Ni5S (C2/m) was studied in PBEsol, where its average first-shell bond length around the Ni site equals 2.520 angstrom.